First-principles data

1. BaSrMg2O8 in C2, No. 5, superlattice with 2/2 periodicity: HSE06 V/N 13 Å3/atom
2. Ni3Pd3Cd2 in P-3m1, No. 164, superlattice with 2/2 periodicity: MACE-MPA-0 (machine-learned potential) V/N 15 Å3/atom
3. SiGeO4 in I-4, No. 82, superlattice with 1/1 periodicity: PBEsol (remark: doubtful: two programs disagree under PBEsol) m_h* (harmonic average over directions) 5.444 mₑ
4. PbMgSeTe in P63mc, No. 186: HSE06 density ρ 5.629 g/cc, mean nearest-neighbour (NN) spacing 2.771 Å, lattice parameter along the a axis 4.275 Å, lattice parameter c 16.33 Å, average distance from Pb to its 3 nearest neighbors 3.012 Å
5. CoF2 in P42/mnm: r²SCAN total magnetic moment per atom 1.0 μ_B/atom
6. Fe2Pd4CuAg in P4/mmm, No. 123, superlattice with 1/1 periodicity: LDA total magnetic moment per atom 0.9 μ_B/atom
7. Fe3Ni3C2 in P321, No. 150, superlattice with 1/1 periodicity: PBEsol R at 589 nm 54.42 %, n at 193 nm 1.375
8. LaFeGe3 in I4mm, No. 107: HSE06 (remark: doubtful: it includes the strain energy of another functional's geometry) E_f -0.3 eV atom⁻¹
9. Ba4Pt2CuAu in R3m, 2 + 2 superlattice: PET-OMat-S (machine-learned potential) V/N 40 Å3/atom
10. LaLuO3 in P2/c, No. 13, superlattice with 2/2 periodicity: HSE06 average distance from La to its 7 nearest neighbors 2.514 Å, average distance from Lu to its 7 nearest neighbors 2.354 Å
11. MgYCuAsP in P3m1, No. 156, superlattice with 2/2 periodicity: PBEsol (remark: doubtful: differences from other cells or methods may come from unequal k-meshes, smearings or other settings) G_VRH 45.51 GPa, Young's modulus (Voigt–Reuss–Hill average) 115.0 GPa, elastic constant C11 159.0 GPa, elastic constant C12 50.51 GPa, elastic constant C13 52.58 GPa, elastic constant C33 110.2 GPa
12. Zr2MnZn in P4/mmm: PBEsol density of states N(E) averaged over approximately E_F ± 0.4 eV 0.777 states/eV per atom
13. ScCoBC in Pmm2, No. 25, superlattice with 2/2 periodicity: HSE06 density of states N(E) averaged over approximately E_F ± 0.4 eV 0.323 states/eV per atom
14. RhPb2 in Cmce: PBEsol calculated E_gap 0.0 eV [measured: RhPb2 (C16, I4/mcm): band gap 0 eV (a metal, no gap)]
15. Mg2GeSiN4 in I-4: optPBE-vdW (remark: doubtful) m_h* (harmonic average over directions) 1.405 mₑ
16. In3AsSb2 in F222, No. 22: PBEsol V/N 25 Å3/atom
17. La2NiPtCu4 in Pm, 1 + 1 superlattice: HSE06 calculated E_gap 0.0 eV
18. SnWO4 in I41md, No. 109: WC density of states N(E) averaged over approximately E_F ± 0.4 eV 0.493 states/eV per atom
19. Ag4PtAu in P-3m1, No. 164, superlattice with 1/1 periodicity: PBEsol E_f 0.0 eV atom⁻¹
20. HfTiV4Mo2N4 in Pmn21, No. 31, superlattice with 2/2 periodicity: SG4 density of states N(E) averaged over approximately E_F ± 0.4 eV 0.655 states/eV per atom
21. SrCaGe2N2 in P21/m, 2 + 2 superlattice: r²SCAN V/N 17 Å3/atom
22. Mg2TiGeO6 in C2/m, No. 12, superlattice with 1/1 periodicity: SCAN (remark: doubtful: it includes the strain energy of another functional's geometry) E_f -2.7 eV atom⁻¹
23. WMoP2Br2 in P3m1, No. 156: evGW@r2SCAN calculated E_gap 0.4 eV
24. Zr2HfTiSi4 in P21, No. 4, superlattice with 2/2 periodicity: r²SCAN average distance from Ti to its 7 nearest neighbors 2.690 Å, average distance from Hf to its 7 nearest neighbors 2.721 Å